Task: estimate the r2SCAN+U result for SrCeEuNbO6 [P-1].
Answer: net spin moment 0.80 μB/atom

Q: What does r2SCAN+U give for KTi2F7 [P2/m]?
A: The net spin moment is 0.00 μB/atom.

Q: What does r2SCAN+rVV10 give for BaHgNpBr6 [P312]?
A: The net spin moment is 0.33 μB/atom.

Q: What does r2SCAN+U give for Ba2UNpO6 [C2/m]?
A: The net spin moment is 0.00 μB/atom.

Q: What does r2SCAN give for ThPaSi2O8 [I-4m2]?
A: The net spin moment is 0.00 μB/atom.

Task: estimate the r2SCAN result for Ti6Pd5Au [Immm].
Answer: net spin moment 0.00 μB/atom

Task: estimate the r2SCAN+rVV10 result for CsAuAmSe3 [Cmcm].
Answer: net spin moment 0.00 μB/atom

Q: What does r2SCAN+U give for LiAc4Ti3O12 [P-1]?
A: The net spin moment is 0.00 μB/atom.

Q: What does r2SCAN+rVV10 give for Eu2YbAsCl3 [P4/mmm]?
A: The net spin moment is 2.00 μB/atom.

Task: estimate the r2SCAN result for ScZr2Rh [P4mm].
Answer: net spin moment 0.20 μB/atom

Q: What does r2SCAN give for MnFe2Ge2 [Pmma]?
A: The net spin moment is 0.00 μB/atom.

Q: What does r2SCAN+U give for Sr2MnTiO6 [Fm-3m]?
A: The net spin moment is 0.00 μB/atom.

Q: What does r2SCAN give for Cr2RuN [R3m]?
A: The net spin moment is 0.00 μB/atom.

Task: estimate the r2SCAN result for Fe5Co2 [I4/mmm].
Answer: net spin moment 2.45 μB/atom

Task: estimate the r2SCAN result for NbFe4Sn [F-43m].
Answer: net spin moment 1.50 μB/atom

Q: What does r2SCAN give for Y12Fe6Zn [Im-3]?
A: The net spin moment is 0.46 μB/atom.